Calculated properties

intermetallic TaNbIr6 [P4/mmm, tetragonal]
functional: DFT-r2SCAN
formation energy: -0.72 eV/atom

Bi10PdCoLa13Te3 [R3, rhombohedral]
functional: DFT-r2SCAN
formation energy: -1.31 eV/atom

intermetallic V5Ru2Pt3 [C2/m, monoclinic]
functional: DFT-r2SCAN
formation energy: -0.49 eV/atom

intermetallic Ti2AuIn [I4/mmm, tetragonal]
functional: DFT-PBEsol
formation energy: -0.33 eV/atom

Mn2Ti3N5 [R-3m]
functional: DFT-r2SCAN
formation energy: -1.35 eV/atom

SnSr3OS4 [Pa-3, cubic]
functional: DFT-r2SCAN
formation energy: -2.02 eV/atom

potassium gallium selenide KGaSe2 [I-4m2, tetragonal]
functional: r²SCAN+rVV10
formation energy: -1.07 eV/atom

yttrium titanium nitride YTiN2 [P4/nmm, tetragonal]
functional: DFT-r2SCAN
formation energy: -1.64 eV/atom